Calculations on the etch step (*Ge)GeH2Cl + H2O(g) → *GeH + GeH2Cl(OH)(g) (H2O breaking the last Ge-Ge back bond) on Ge(111), with one H on each top Ge atom (1.25 nm² cell) with r²SCAN+rVV10 yield a r(Ge–H) (newly formed bond, product) of 1.54 Å.